Simulation summary

BSF (P3m1, trigonal), on the lattice of BSeF by r²SCAN+D3(BJ) → computed minimum direct band gap 4.420 eV
CaBa2B2Se4S2 (P-1, triclinic) by HSE06 hybrid DFT → computed minimum direct band gap 2.727 eV